Simulation summary

Calculations on Mn₄NTi₄ (R3̄m) (temperature: 300) with Boltzmann equation in PET-OMat, on a structure that the potential relaxed and DFT didn't (remark: without scattering by electrons or spins; metallic, and in good metals electrons carry most of the heat; the lattice part leaves out scattering by electrons, so may be too high) yield a lattice thermal conductivity along b at 300 K by the Boltzmann equation in a learned potential of 16.26 W/(m K) and a lattice thermal conductivity along c at 300 K by the Boltzmann equation in a learned potential of 19.03 W/(m K).
With Boltzmann equation in PET-MAD, on a structure that the potential relaxed and DFT didn't, we obtain for HgSb₄Sn₂Zn (I4̄) (temperature: 300) (remark: without scattering by electrons) a lattice thermal conductivity along b at 300 K by the Boltzmann equation in a learned potential of 3.43 W/(m K) and a lattice thermal conductivity along c at 300 K by the Boltzmann equation in a learned potential of 3.16 W/(m K).